Fe4GeO8 (P63mc), (0001) surface by DFT-r2SCAN (remark: may be polar) -> surface energy σ 0.96 J m-2
monoclinic Ba2Sr2MnFeTaWO12 (Cc), (010) surface plane by DFT-r2SCAN -> surface energy σ 1.41 J m-2
monoclinic Zr3NbMo4N8 (Pm), (001) surface plane by DFT-r2SCAN -> surface energy σ 2.17 J m-2
cubic BaSrYNbO6 (F-43m), (210) surface plane by DFT-r2SCAN -> surface energy σ 1.24 J m-2
Ag2CdSiSeS3 (Cm), (001) surface by DFT-r2SCAN (remark: may be polar) -> surface energy σ 0.96 J m-2
tetragonal Mn5PdPt4 (P4/m), (210) surface plane by DFT-r2SCAN -> surface energy σ 2.08 J m-2
CoTe2 (Pa-3), (211) surface by r2SCAN+rVV10 -> surface energy σ 0.76 J m-2
AgFe2SnC2O4F12 (C2/m), (100) surface by r2SCAN+rVV10 (remark: perhaps lowered by a distortion) -> surface energy σ 0.52 J m-2
trigonal CuScS2 (P3m1), (11-20) surface plane by DFT-r2SCAN -> surface energy σ 0.73 J m-2
rhombohedral Ti6Mo2Ge (R-3), (2-1-13) surface plane by DFT-r2SCAN -> surface energy σ 1.86 J m-2
orthorhombic CoRhAs (Pnma), (101) surface plane by DFT-r2SCAN -> surface energy σ 1.18 J m-2
tetragonal NaFeS2 (I-42d), (213) surface plane by DFT-r2SCAN (remark: may be polar) -> surface energy σ 0.60 J m-2
orthorhombic Ti2ON2 (Iba2), (111) surface plane by DFT-r2SCAN -> surface energy σ 1.21 J m-2
orthorhombic Li7SbTe2 (Imm2), (013) surface plane by DFT-r2SCAN -> surface energy σ 0.32 J m-2
TiW2CoB3 (Cmcm), (010) surface, no spin by DFT-r2SCAN -> surface energy σ 3.55 J m-2
tetragonal Co2Be (I4/mmm), (102) surface plane by DFT-r2SCAN -> surface energy σ 2.65 J m-2
orthorhombic FeMoF6 (Imma), (110) surface plane by r2SCAN+U -> surface energy σ 0.55 J m-2
orthorhombic CNCl (Pmmn), (111) surface plane by r2SCAN+rVV10 -> surface energy σ 0.15 J m-2
monoclinic Ca2(C2O4)(O2) (C2/m), (20-1) surface plane by DFT-r2SCAN -> surface energy σ 0.42 J m-2 [experiment: Ca2(C2O4)(O2) (R-3c): surface energy 0.23 J/m² (experimental)]
cubic Ti4MnCo3 (Im-3m), (111) surface plane by DFT-r2SCAN -> surface energy σ 2.59 J m-2
trigonal Sc3Ru4Zn5 (P-3m1), (0001) surface plane by DFT-r2SCAN -> surface energy σ 1.57 J m-2
Zn3Fe2SiS8 (Pc), (120) surface by DFT-r2SCAN (remark: perhaps lowered by a distortion) -> surface energy σ 0.56 J m-2
trigonal MoP2S2 (P3m1), (10-13) surface plane by r2SCAN+rVV10 (remark: may be polar) -> surface energy σ 1.03 J m-2
monoclinic ordered Hg0.2Zn0.8Se (P21), (301) surface plane by r2SCAN+rVV10 -> surface energy σ 0.45 J m-2